First-principles data

A Ga atom (neighbours O at 1.81, 1.83, 1.86 and 1.90 Å; nearest metal Zn at 2.93 Å; 3.64 Å from the defect) at interstitial H (charge +1; as a hydroxyl; nearest metals In at 2.6 Å, In at 2.7 Å, Ga at 3.0 Å, Ga at 3.0 Å and Zn at 3.4 Å) in amorphous InGaZnO4 (a-InGaZnO4) was studied in HSE06 on r2SCAN geometries (remark: such values missed their lab check; a learned potential made the glass; the sign means little, as η is near 1), where its quadrupole coupling C_Q of ⁷¹Ga equals 14.6 MHz and its field-gradient asymmetry η equals 0.92.
Within HSE06 on r2SCAN geometries, a Zn atom (neighbours O at 1.94, 1.94, 1.98 and 2.07 Å; nearest metal Ga at 2.97 Å; 2.38 Å from the defect) at interstitial H (charge +1; as a hydroxyl; nearest metals Zn at 2.4 Å, Zn at 2.5 Å, In at 2.6 Å, Zn at 2.7 Å and Zn at 3.0 Å) in In-Ga-Zn oxide (amorphous, 1:3:2 metal atomic ratio) (remark: such values missed their lab check; a learned potential made the glass) is found to have a quadrupole coupling C_Q of ⁶⁷Zn of -18.9 MHz and a field-gradient asymmetry η of 0.74.
The reaction Ru(C6H6)(chd) → Ru(C6H6)* + chd (with further changes of bonds; Ru(C6H6)(chd) = (benzene)(1,3-cyclohexadiene)ruthenium) on amorphous Al2O3 with 7.2 OH per nm² (1.11 nm² cell, gas at 10 Pa) was studied in transition-state theory on r2SCAN+rVV10 (remark: this method missed its lab check on sticking probabilities; a lower path may exist; crowded by its periodic images; includes a surface proton's move; one patch of a glass that a learned potential made; other bonds change too; the slab has a lower form; with estimated vibrations), where its log10 of the prefactor of the reaction from the adsorbed state in s⁻¹ (250 °C) equals 11.2 and its log10 of the rate constant of the reaction from the adsorbed state in s⁻¹ (250 °C) equals -8.5.
Zn at the Cu Σ11 (113) symmetric tilt GB with [1-10] tilt axis (fcc) (solute at the Cu site with the most free volume, 1 atom per 0.85 nm²) was studied in r²SCAN (remark: this method missed its lab check), where its segregation energy from a substitutional site in bulk Cu (negative if bound) equals -0.08 eV.
Y,Nb-codoped polar orthorhombic HfO2 (Pca2₁) with 6.25% Y and 6.25% Nb on the cation sites (zero stress, single Hf28Y2Nb2O64 SQS cell, homogeneous polarization switching with polar and spacer layers interchanged) was studied in r2SCAN+rVV10 (remark: this method missed its lab check; another path to the same state is lower; real films switch at far lower fields), where its intrinsic coercive field from the path's steepest slope (forward) equals 14.9 MV/cm and its intrinsic coercive field from the path's steepest slope (backward) equals 15.0 MV/cm.
The band of the O-H stretch of weakly hydrogen-bonded OH bonded to Si (one mode per cell) at the reacting site after the step O-HfCl3* + H2S → O-HfCl2(SH)* + HCl (earlier: HfCl4 binds at O-H and loses Cl as HCl) on OH-terminated α-cristobalite SiO2(101) with 4.9 single Si-OH groups per nm² (1.6 nm² per periodic cell) was studied in rev-vdW-DF2 (remark: such values missed their lab check in r2SCAN+rVV10; the product may have lower forms), where its harmonic wavenumber equals 3251 cm-1.
Within rev-vdW-DF2, an ordered monolayer of the thiol C8H18S (R-SH → RS* + ½ H2, R = octyl) on bare Ru(0001) (5.29 molecules per nm², 1 per cell) (remark: this kind of calculation missed its lab check; such changes were mostly too negative) is found to have a change in work function on coating of -2.46 eV.
A Zn_In center in bixbyite indium sesquioxide (charge -1, on the In site with 6 O at 2.18 Å, atom: In with 6 O at 2.14 to 2.24 Å, 3.3 Å from the defect) was studied in r²SCAN, where its Bader charge of In (ground state) equals 1.93 e and its change in the Bader charge of In (from the perfect crystal) equals -0.01 e.
WAl5(10-11) (P6322, no. 182) (outer planes as cut: Al/W/Al/Al at depths of 0.0/0.3/0.6/1.0 Å) was studied in rev-vdW-DF2 (remark: not checked against measurements), where its work function equals 4.22 eV.
A surface Al atom (bonded to 6 Ru and Al, and to O of the adsorbate; 0.1 Å above the adsorbate-free surface's top heavy atom) beside reacted NO (split into N (on Al and Ru) and O (on Al and Ru)) on bare, unpassivated (110) RuAl (θ = 1.00 nm⁻²) was studied in PBEsol ΔSCF on r2SCAN+rVV10 geometries (remark: its lab check passed, but had no case like this; other products may be lower), where its core-level Al 2p3/2 binding-energy shift (relative to the substrate's own line) equals 0.47 eV.
The etch step (*Si)Si(OH)3 + H2O2(g) → *Si(OH) + Si(OH)4(g) (H2O2 breaking the last Si-Si back bond; once the site has reacted with 2 H2O) on Si(100)-(2×1):H with one H on each dimer atom (1.18 nm² slab cell) was studied in transition-state theory on ωB97M-V//r2SCAN+rVV10 with a CCSD(T) cluster correction (remark: r2SCAN+rVV10 missed its lab check on barriers; a lower path may exist), where its log10 of the rate of crossing the barrier in s⁻¹ (from the gas at 1 Torr, per free site, 25 °C) equals -10.5, its log10 of the rate of crossing the barrier in s⁻¹ (from the gas at 1 Torr, per free site, 250 °C) equals -5.6, its log10 of the rate of crossing the barrier in s⁻¹ (from the gas at 1 Torr, per free site, 600 °C) equals -2.8, its log10 of the rate constant of crossing the barrier in s⁻¹ (from the adsorbed state, 25 °C) equals -6.2, its log10 of the rate constant of crossing the barrier in s⁻¹ (from the adsorbed state, 250 °C) equals 1.4 and its log10 of the rate constant of crossing the barrier in s⁻¹ (from the adsorbed state, 600 °C) equals 5.6.
Within r2SCAN on r2SCAN+rVV10 geometries, a surface Mo atom (bonded to 10 Mo, and to Cl and Ti of the adsorbate; 1.1 Å below the adsorbate-free surface's top heavy atom) beside reacted TiCl4 (split into Cl2Ti (on Mo and O) and 2 × Cl (on Mo)) on O-covered Mo(110) (0.50 ML, threefold sites, 2×1) (θ = 0.89 nm⁻²) (remark: other products may be lower) is found to have a Bader charge of Mo (ground state) of 0.17 e and a Bader charge of Mo (with the core hole, counting its charge) of -0.26 e.
Within scalar-relativistic PBE0, the Nb–W pair (neutral atoms, isolated) (lowest-lying state found, classical elastic scattering, repulsive part of the interaction, vs. relative kinetic energy) (remark: not checked against measurements) is found to have a momentum-transfer cross section (at 100 eV) of 4.64 Å², a momentum-transfer cross section (at 300 eV) of 3.18 Å², a momentum-transfer cross section (at 1000 eV) of 1.89 Å² and a momentum-transfer cross section (at 3000 eV) of 1.06 Å².
Within PBE0-D3(BJ)//ωB97X-D3(BJ), the gas-phase dissociative ionization e⁻ + VMe4 → VMe3⁺ (rearranged) + CH3 + 2 e⁻ (remark: not checked against measurements) is found to have a thermochemical threshold energy at 0 K of 8.66 eV.
The (C_i–N_i) defect complex in 4H-carborundum (4H polytype, charge 0, spin 1/2, about C1 symmetry, nucleus: N with 1 C at 1.43 Å and 2 Si at 1.65 to 1.72 Å, part of the defect, 2.22 Å from the atom with the most spin) was studied in HSE06 (remark: this charge is never the stable one; the sign means little, as η is near 1), where its quadrupole coupling eQVzz/h of ¹⁴N equals 2.90 MHz and its field-gradient asymmetry η equals 0.96.
Al(C2H5)Br* dissociation to Al(C2H5)* + Br* on the Al3Sc(111) surface exposing both Al and Sc was studied in RPBE//rev-vdW-DF2 (remark: this method puts whole depositions too far uphill), where its reaction energy (each species adsorbed separately) equals -0.02 eV.
Within r²SCAN, Ag substitution for Si at the (011) TB of C54 TiSi2 (solute coverage of one atom per 1.13 nm², a < b < c setting) (remark: not checked against measurements) is found to have a segregation energy from a substitutional site in bulk TiSi2 (negative if bound) (most stable site) of -0.37 eV.
β-phase Si3N4(0001) with 6.0 OH and 6.0 NH per square nanometre and HCOOH adsorbed on it (intact molecule, surface coverage 0.67 nm^-2) was studied in rev-vdW-DF2//r2SCAN+rVV10 (remark: not checked against measurements; the surface is metastable, as it has a lower form), where its adsorption energy (negative if bound) equals -0.65 eV.
a vacuum-separated HfO2 (001) slab containing 6 cation layers and constructed from the monoclinic structure (space group P21/c) (O adatoms bound as peroxide, 1 per 26 Å² on each surface) was studied in r2SCAN+rVV10 (remark: not checked against measurements; the k-mesh can miss a band edge), where its electron affinity (from the bulk band edge, mean of both faces) equals 3.36 eV.
w-Ga0.75Sc0.25N:Gd with Gd at 16.7% of cation sites (no applied stress, one SQS realization with cell contents Ga28Sc12Gd8N48) was studied in HSE06 (remark: this method missed its lab check; 4f levels left out), where its computed band gap (counting any defect levels) equals 3.30 eV.
Within r2SCAN ΔSCF, an O atom (neighbours Ga at 1.91 Å (which has 4 O), Zn at 1.97 Å (5 O), Zn at 2.05 Å (4 O), Zn at 2.10 Å (4 O)) in In-Ga-Zn oxide (amorphous, 1:2:1 metal atomic ratio) (pristine structure from quench run 2) (remark: not checked against measurements; a learned potential made the glass) is found to have a core-level O 1s binding-energy shift (relative to its element's mean in the defect-free film) of 0.28 eV.
Within rev-vdW-DF2, CCHCO on CH3C-precovered Ir(111) (4.8 CH3C/nm²) (slab cell with a surface area of 1.03 nm²) is found to have a net Bader charge on the adsorbate of -0.64 e, a work function change on adsorption of 0.25 eV and a highest harmonic wavenumber of the adsorbate of 3024 cm-1.